Calculated properties

With DFT (r2SCAN), we obtain for Cu on CdS(000-1) an interface energy of 0.842 J/m². Calculations on WC on InAlAs2(110) with DFT (r2SCAN) yield an interface energy of 2.59 J/m². Calculations on the IrO₂/InAlAs₂(110) metal-semiconductor junction with DFT (r2SCAN) yield an interface energy of -2.61 J/m². Calculations on the Ho/AlGaAs₂(110) metal-semiconductor junction with DFT (r2SCAN) yield an interface energy of -3.02 J/m². Calculations on the PdGe/CdTe(110) metal-semiconductor junction with DFT (r2SCAN) yield an interface energy of 0.673 J/m². With DFT (r2SCAN), we obtain for Ir on CdS(0001) an interface energy of 1.46 J/m². Calculations on the Ga/AlSb(001) metal-semiconductor junction with DFT (r2SCAN) yield an interface energy of 0.365 J/m². With DFT (r2SCAN), we obtain for the Al/AlSb(001) metal-semiconductor junction an interface energy of 1.03 J/m². With DFT (r2SCAN), we obtain for the La/In₂AsP(001) metal-semiconductor junction an interface energy of -3.74 J/m². Calculations on the Au/AlGaSb₂(110) metal-semiconductor junction with DFT (r2SCAN) yield an interface energy of 0.0783 J/m². With DFT (r2SCAN), we obtain for the Be/Ga₂AsSb(110) metal-semiconductor junction an interface energy of 1.60 J/m². Calculations on the YSb/GaAs(110) metal-semiconductor junction with DFT (r2SCAN) yield an interface energy of 0.570 J/m². Calculations on the TiSi₂/Ge(001) metal-semiconductor junction with DFT (r2SCAN) yield an interface energy of 1.27 J/m². With DFT (r2SCAN), we obtain for the Ru/GaAs(110) metal-semiconductor junction an interface energy of 1.38 J/m². With DFT (r2SCAN), we obtain for the Sr/GaSb(110) metal-semiconductor junction an interface energy of -2.63 J/m². Calculations on the Al/BAs(110) metal-semiconductor junction with DFT (r2SCAN) yield an interface energy of 0.954 J/m². Calculations on Ni2Si on ZnS(110) with DFT (r2SCAN) yield an interface energy of 1.26 J/m². With DFT (r2SCAN), we obtain for Rh2Ge on SiGe(110) an interface energy of 0.105 J/m². With DFT (r2SCAN), we obtain for CaSi on InP(001) an interface energy of -0.463 J/m². Calculations on the Y₃Si₅/Ge(110) metal-semiconductor junction with DFT (r2SCAN) yield an interface energy of -0.0262 J/m². Calculations on the ZrB₂/Ga₂AsP(110) metal-semiconductor junction with DFT (r2SCAN) yield an interface energy of 1.37 J/m². Calculations on SrGe on Ge(110) with DFT (r2SCAN) yield an interface energy of 0.480 J/m². Calculations on the Cd/GaP(110) metal-semiconductor junction with DFT (r2SCAN) yield an interface energy of 0.724 J/m². Calculations on Lu3Si5 on BP(001) with DFT (r2SCAN) yield an interface energy of 0.536 J/m². With DFT (r2SCAN), we obtain for the TiN/SiGe(110) metal-semiconductor junction an interface energy of 1.93 J/m². Calculations on the Sc/InGaAs₂(001) metal-semiconductor junction with DFT (r2SCAN) yield an interface energy of -2.96 J/m². Calculations on the In/InAlP₂(001) metal-semiconductor junction with DFT (r2SCAN) yield an interface energy of 0.405 J/m². With DFT (r2SCAN), we obtain for the La/SiGe(110) metal-semiconductor junction an interface energy of -2.75 J/m². Calculations on NiGe on GaAs(110) with DFT (r2SCAN) yield an interface energy of 1.18 J/m². Calculations on the Ti₅Si₃/Ge(111) metal-semiconductor junction with DFT (r2SCAN) yield an interface energy of 0.604 J/m². Calculations on the CoSi₂/InGaAs₂(001) metal-semiconductor junction with DFT (r2SCAN) yield an interface energy of 1.83 J/m². With DFT (r2SCAN), we obtain for Zr on In2AsP(110) an interface energy of -2.33 J/m².